First-principles data

GGA-PBEsol predicts that Fe5Si (space group P-62m) (+0.5% (0001) biaxial strain) has a unit cell dimension a of 4.244 Å, a lattice parameter c of 3.953 Å, a ρ_calc of 8.275 g/cm³, an average nearest-neighbor distance of 2.428 Å, a smallest first-neighbour distance of silicon of 2.426 Å and a first-shell Si bond distance (max.) of 2.451 Å.
PET-OMAD-S (machine-learned potential) predicts that Nb15Ti (space group Pm-3m) has an incompressibility of 143 GPa.